Calculated properties

When Ni2Si on InGaAs2(110) is calculated with r2SCAN with HSE06 band edges (remark: this method failed a lab check: a barrier's change between two contacts on one III–V crystal; this method failed a lab check: a barrier's change between two nitrides or other such compounds on Si or Ge), the Schottky barrier Φn is -0.07 eV and the Schottky barrier Φp is 0.59 eV.